DFT (PBEsol) gives Hf4ZnN2S [P-6m2] an average DOS within approximately ±0.4 eV of the Fermi level of 0.302 states/eV per atom.
DFT (PBEsol) predicts that a (100)-oriented slab of Fe3Ir8 (~8 Å thick ({510} of the parent cubic lattice), outermost Ir replaced by Rh) has an avg. NN distance r_NN of 2.564 Å, a geometric thickness (center to center of the outermost atoms) of 7.486 Å and a distance from a substituted site to the nearest host atom in the film of 2.559 Å.
DFT (PBEsol) gives a neutral Fe antisite on the Th site in ThFeH6 [R-3m] (periodic cell with 32 atoms) a calculated largest energy gap near the Fermi level of 0.457 eV and a calculated energy separation between the highest filled and lowest empty states of 0.457 eV.
r2SCAN meta-GGA predicts that a neutral S vacancy in BaCu3S3 [Pm-3n] (28-atom cell) has an average DOS within approximately ±0.4 eV of the Fermi level of 0.353 states/eV per atom.
r2SCAN meta-GGA predicts that SrLaVO4 [Cmcm] has a unit cell dimension a of 5.454 Å, a b of 12.62 Å, a lattice parameter c of 5.471 Å, a density of 6.024 g/cm³, an avg. NN distance r_NN of 2.116 Å and a Sr–neighbour distance averaged over the 9 closest atoms of 2.673 Å.
PET-OMAD-S+D3(BJ) (machine-learned potential) predicts that InSb3S2Te4 [Pm] has a V/N of 27 Å^3/atom.
DFT (PBEsol) predicts that ordered Hf4.75Ti0.25N2 [P1] has an average DOS within approximately ±0.4 eV of the Fermi level of 0.587 states/eV per atom.
HSE06 hybrid DFT gives GaAl3BAs5 [Imm2] a calculated direct gap E_g,dir of 1.541 eV.
r2SCAN meta-GGA gives an As substitutional on Te (site 1 of 2) in Hf5S2Se6Te2 [P3m1] (1 of 6 replaced) an average DOS within approximately ±0.4 eV of the Fermi level of 0.128 states/eV per atom.
GAM predicts that MgZnW2O8 [P2] has a calculated energy gap of 3.2 eV.
DFT (PBEsol) predicts that a Zr substitutional on Ca in CaNi3Si2 [P6/mmm] (1 of 6 replaced) has a substitutional energy of -0.4 eV.
r²SCAN+D3(BJ)-ATM predicts that a Ti substitutional on Al (next to 1 Cl) in Al2Te2ClI [Cm] (1 of 12 replaced) has a substitutional energy of -0.1 eV.